{"formula": "LiSi6S", "sg": "R-3m", "xc": "r2SCAN+rVV10", "valence-band DOS effective mass [mₑ]": 0.95}
{"formula": "Rb3Au3Sb2", "sg": "R-3m", "xc": "r2SCAN meta-GGA", "valence-band DOS effective mass [mₑ]": 2.604, "energy separation to the next band at the valence band maximum [eV]": 0.42, "Nv*K* (electrons)": 1.5}